Calculated properties

According to transition-state theory on rev-vdW-DF2//r2SCAN+rVV10 (no better than guessing on published processes), the initial uptake of tricarbonyl(trimethylenemethane)ruthenium after the inhibitor aniline (100 Pa; a layer with a one-molecule gap in each cell wherever it stays) on bare Ru(0001) versus 4H-SiC(0001), with one OH on each top Si atom (precursor at 10 Pa) (remark: this method missed its lab check on sticking probabilities; first steps on ideal surfaces, not a film's selectivity; this approach missed its lab check on selectivity; uptake on Ru(0001) may be too high; uptake on hydroxylated SiC may be too high) has a base-10 logarithm of the Ru(0001)-to-hydroxylated-SiC uptake rate ratio at 150 °C of 22.6, a base-10 logarithm of the Ru(0001)-to-hydroxylated-SiC uptake rate ratio at 250 °C of 19.0 and a base-10 logarithm of the Ru(0001)-to-hydroxylated-SiC uptake rate ratio at 350 °C of 16.5.